DFT (r2SCAN) gives P(Si)–P(Si) in beta-silicon nitride (charge -2) (remark: such values missed their lab check) a N 1s E_B(defective) − E_B(pristine) in the initial-state picture for an atom 3.7 Å from the defect centre of -0.10 eV, a Si 2p E_B(defective) − E_B(pristine) in the initial-state picture for an atom 3.7 Å from the defect centre of -0.50 eV, a N 1s E_B(defective) − E_B(pristine) in the initial-state picture for an atom 3.8 Å from the defect centre of -0.13 eV and a Si 2p E_B(defective) − E_B(pristine) in the initial-state picture for an atom 4.0 Å from the defect centre of -0.62 eV.